Ge dangling bond (backed by three Ge) with added OH near the interface of Al2O3 on Ge(001), 0.5 Å into the germanium from its lower (001) interface with Al<sub>2</sub>O<sub>3</sub> (interface 2) by hybrid DFT (HSE06) (remark: one site in one model; shallow levels aren't counted; a lower structure may be missing) => stable charge state throughout the Ge band gap 0.00 e
germanium dangling bond back-bonded to three germanium atoms near the interface of SiO<sub>2</sub> with Ge(001), Ge side of interface 1, d = 0.7 Å by DFT (r2SCAN) (remark: one site in one model; shallow levels aren't counted) => stable charge state throughout the Ge band gap -1 e
oxygen vacancy near the GeO<sub>2</sub>/Ge(001) interface, z = 3.5 Å into a-GeO<sub>2</sub> (z = 0 at interface 2), bonding neighbors: 2 Ge by HISS (remark: one site in one model; shallow levels aren't counted) => stable charge state throughout the Ge band gap 0.00 e
Ge dangling bond with two Ge back bonds and one O back bond near the Ge(001)/HfO<sub>2</sub> interface after F addition, 0.3 Å into the germanium from its lower (001) interface with HfO<sub>2</sub> (interface 2) by HISS (remark: one site in one model; shallow levels aren't counted; a lower structure may be missing) => stable charge state throughout the Ge band gap 0.00 e